Simulation summary

3C-SiC crystal (F-43m) with 3.0×10²¹ indium atoms per cubic centimeter incorporated on 6.25% of its carbon sites, periodic array of neutral dopants, at the undoped r2SCAN lattice, no spin-orbit coupling by TASK on r2SCAN geometries (remark: not checked against measurements; the valence band edge is ill-defined) => calculated mean position of the second-lowest minority-spin-channel impurity band within the gap with respect to the valence-band top 1.73 eV, calculated E_min − E_VBM of the second-lowest minority-spin in-gap impurity band 1.27 eV, calculated top of the second-lowest minority-spin impurity band in the gap above the valence band edge 2.17 eV, occupation fraction of the 2nd-lowest minority-spin gap-state band 62 %, In share of the second-lowest minority-spin impurity band in the gap 32 %, weight of the second-lowest minority-spin in-gap impurity band on the atoms neighboring In 24 %